Task: estimate the r²SCAN result for an In atom (bonded to 5 O; to 6 O without the defect; 2.84 Å from the defect) at an O vacancy holding one H (charge -1; as H on metal; the missing O was bonded to 2 In and 2 Zn; nearest metals Zn at 1.7 Å, Zn at 1.9 Å, In at 2.4 Å, Zn at 2.5 Å and Ga at 3.2 Å) in amorphous phase of In-Ga-Zn-O with 3:1:1 cation stoichiometry (remark: not checked against measurements; a learned potential made the glass; it may ionize in a larger cell; metals trap two of the electrons, and in HSE06 such forms are almost never as stable as charge +1; includes a lasting rearrangement of the glass; without the cell's charged background, about 0.2 eV higher per unit of positive charge; with the core hole its sign may differ).
Answer: initial-state ΔBE(In 1s) vs. the In mean in the defect-free film 0.27 eV and initial-state In 1s core-level shift (CLS) from the same atom's binding energy in the pristine structure 0.43 eV

Task: estimate the r²SCAN result for an In atom (bonded to 5 O; 2.94 Å from the defect) at an O vacancy with one H 2.6 Å away (charge -1; as H on metal; the missing O was bonded to 3 In; the metals nearest to the vacant site are In at 1.9 Å, In at 2.2 Å, In at 2.3 Å, In at 2.9 Å and Zn at 3.2 Å) in amorphous phase of In-Ga-Zn-O with 10:1:1 cation stoichiometry (remark: not checked against measurements; a learned potential made the glass; it may ionize in a larger cell; metals trap two of the electrons, and in HSE06 such forms are almost never as stable as charge +1; without the cell's charged background, about 0.2 eV higher per unit of positive charge; with the core hole its sign may differ).
Answer: initial-state ΔBE(In 1s) vs. the In mean in the defect-free film 0.23 eV and initial-state In 1s core-level shift (CLS) from the same atom's binding energy in the pristine structure 0.06 eV